Formula, Space group, Functional, r2SCAN band gap without spin-orbit coupling [eV], measured
triclinic KAg2NbBr8, "P-1, No. 2", r2SCAN, 0.40, -
orthorhombic KY(BH4)4, "Cmcm, No. 63", r2SCAN, 6.52, -
monoclinic RbAg3S2, "C2/m, No. 12", r2SCAN, 0.58, -
C8H16Cl2S2Se, C2/c, r2SCAN, 2.50, -
rhombohedral CsTlZn2Cl8, "R-3, No. 148", r2SCAN, 1.76, -
C14H13NO, Pc, r2SCAN, 2.45, -
orthorhombic SrAg2GeS4, "Pmn2_1, No. 31", r2SCAN, 1.70, SrAg2GeS4 (tetragonal): band gap 1.73 eV
C5H7N5O6, P-1, r2SCAN, 3.38, -